We ran HSE06 on orthorhombic Br₃CsPb (-2.4% uniaxial strain along [010], other dimensions held) and found that its onset energy of strong light absorption (abs. coeff. 10/μm) is 4.638 eV, its R(589 nm) is 11.74 %, its optical constant n at 589 nm is 2.042, its k at 589 nm is 0.000, its optical constant n at 193 nm is 1.839 and its k at 193 nm is 1.522.

We ran rev-vdW-DF2 on triclinic C₂ClNO (No. 2) and found that its theoretical energy band gap is 3.10 eV.

We ran HISS on tetragonal Al₆Cu₄IrNi (No. 99) (on the lattice of Ru4IrNiAl6) and found that its theoretical energy band gap is 0.00 eV.

When monoclinic BrCsI (No. 12) (C2/m order with 100% unlike pairs) is calculated with HSE06, the density ρ is 3.546 g/cc, the average nearest-neighbor distance is 3.227 Å, the lattice parameter along the a axis is 20.28 Å, the length of lattice vector b is 7.025 Å, the length of lattice vector c is 10.19 Å and the lattice parameter β (conventional cell) is 118.8 degrees.

When tetragonal NPuTe (No. 129) (+3% biaxial strain in the (001) plane) is calculated with SevenNet-l3i5 (machine-learned potential), the strain energy is 40.00 meV per atom and the mean in-plane stress (negative in compression) is 12.31 GPa.

We ran LAK on monoclinic ordered Hf₀.₅Ti₀.₅MoN (No. 6) (+4.5% shear strain between [001] and [010]) and found that its theoretical energy band gap is 0.00 eV.

When tetragonal CoFe₃Ni₁₂ (No. 123) is calculated with r²SCAN, the lattice parameter along the a axis is 3.501 Å, the length of lattice vector c is 14.10 Å, the density ρ is 8.942 g/cc and the average nearest-neighbor distance is 2.476 Å.

When orthorhombic AgCuHf₂K₂Se₆ (No. 38) is calculated with rev-vdW-DF2, the mean atomic volume is 24.2 A^3/atom.